DFT results

Formula & Symmetry & Method & Result & observed \\
\hline
CaCe3P4 & Cmmm & DFT-r2SCAN & colour parameter L* 69; color coordinate a* 2; CIELAB b* (+ yellow, − blue) 2; colour coordinate C* (CIELAB) 3 & - \\
Ba3In3Sn & C2/m & DFT-r2SCAN & formation energy -0.61 eV/atom & - \\
Nb2WS6 & C2/m & r²SCAN+rVV10 & position of the reflectivity dip 410 nm; dip reflectance 22 % & - \\
Fr2Sn(NH2)6 & P-3 & DFT-r2SCAN & atomic volume 12.1 Å3/atom & - \\
Pd3SbAs & C2/m & DFT-r2SCAN & colour parameter L* 82; color coordinate a* 1; CIELAB b* (+ yellow, − blue) 6; colour coordinate C* (CIELAB) 6 & - \\
Ni8Rh & I4/mmm & DFT-r2SCAN & formation energy 0.00 eV/atom & - \\
Y4ScSe4 & I4/m & DFT-r2SCAN & Y 4d partial density of states at the Fermi level per eV per Y atom 0.79; Sc 3d partial density of states at the Fermi level per eV per Sc atom 1.24; Se 4p partial density of states at the Fermi level per eV per Se atom 0.071 & - \\
LaYGaSi & Amm2 & DFT-r2SCAN & ε″ (interband, 3 eV) 15; ε″ (interband, 5 eV) 8.0 & - \\
C20H8O6 & I4_1md & r²SCAN with spin–orbit coupling & band gap Eg including spin-orbit coupling (r2SCAN) 1.68 eV & - \\
SrAu2SiSe4 & I222 & r²SCAN+rVV10 & electron effective mass m* 0.26 m_e & - \\
Pa2O4S & R-3m & r²SCAN shifted to the HSE06 gap & calculated E_onset − Eg 0.19 eV; direct absorption edge (α = 10 μm⁻¹) 2.60 eV; α_direct at λ = 589 nm 0.00 per μm; η_max of an ideal 0.5 μm thick solar cell (direct transitions only) 10.4 % & - \\
Pd2CuIn & Fm-3m & DFT-r2SCAN & formation energy -0.42 eV/atom & - \\
C6H5OF & P21 & r²SCAN+rVV10 & EFG Vzz (O) 14.8 ×10²¹ V/m²; asymmetry parameter of the electric field gradient at O 0.91; magnitude of the O quadrupole coupling constant 9.19 MHz; highest ν_NQR(O) 2.47 MHz; EFG Vzz (F) 27.3 ×10²¹ V/m²; asymmetry parameter of the electric field gradient at F 0.16 & - \\
La2AgAl2 & C2/m & DFT-r2SCAN & bare plasma frequency ωpl 2.38 eV; vF,rms 2.77 ×10⁵ m/s; bulk resistivity × electron mean free path 26.6 ×10⁻¹⁶ Ω m²; ωp,min 2.23 eV; largest intraband plasma frequency 2.61 eV; ρλ along the most favorable axis 21.7 ×10⁻¹⁶ Ω m² & - \\
HfTi2GaC & P4/mmm & DFT-r2SCAN & density of states at the Fermi level with spin-orbit coupling 0.53 per eV per atom & - \\
TeSe & Cmcm & r²SCAN+rVV10 & bare plasma frequency ωpl 8.93 eV; vF,rms 12.4 ×10⁵ m/s; bulk resistivity × electron mean free path 8.09 ×10⁻¹⁶ Ω m²; ωp,min 7.92 eV; largest intraband plasma frequency 10.52 eV; ρλ along the most favorable axis 6.46 ×10⁻¹⁶ Ω m² & - \\
YbF3 & Pnma & DFT-r2SCAN & average Bader volume of Yb 11.3 Å^3; average Bader volume of F 12.0 Å^3 & - \\
CeCr4Am3O12 & Pm & DFT-HSE06 & calculated direct band gap 2.12 eV & - \\
Y2Pt4InSn3 & P-4m2 & DFT-r2SCAN & reflectance at 450 nm 38 %; reflectance at 550 nm 42 %; reflectance at 633 nm 52 %; reflectance at 650 nm 53 % & - \\
ZrNi & Pnma & DFT-r2SCAN & closest Ni–Ni contact distance 2.57 Å; nearest-neighbour bond length d(Zr–Ni) 2.67 Å & - \\
Cs2MnBr4 (cesium tetrabromomanganate(II)) & Pnma & r²SCAN+U+rVV10 & modulus of rigidity 5.5 GPa; Young's modulus of elasticity 14.5 GPa; Poisson's ratio (μ) 0.32; ρ_calc 3.99 g/cm^3; incompressibility K 13.0 GPa; AU 0.75 & density = 3.81 g/cm³ (orthorhombic, flotation) \\
Rb2KCeF6 & P2_1/c & r²SCAN+U shifted to the HSE06 gap & direct absorption edge (α = 1 μm⁻¹) 5.44 eV; calculated E_onset − Eg 1.54 eV; direct absorption edge (α = 10 μm⁻¹) 9.35 eV; α_direct at λ = 589 nm 0.00 per μm; η_max of an ideal 0.5 μm thick solar cell (direct transitions only) 0.0 % & - \\
CaRu2SiAs & I4mm & DFT-r2SCAN & occupation n_4p per As atom 3.6; arsenic 4p band centre (filled states only, Fermi level at zero) -4.43 eV & - \\
Ru2AlSn & P4/mmm & DFT-r2SCAN & reflectance at 450 nm 44 %; reflectance at 550 nm 42 %; reflectance at 633 nm 38 %; reflectance at 650 nm 37 % & - \\